Computed values

Compound & Symmetry & Method & Result \\
\hline
Ru$_{2}$Mg$_{3}$Y$_{4}$ & No. 10 & r²SCAN & DOS(E$_{F}$) 0.68 per eV per atom \\
UPa$_{3}$Cs$_{4}$S$_{12}$ & No. 229 & r2SCAN+rVV10 & modulus of the U atomic spin moment with SO coupling 1.08 μB \\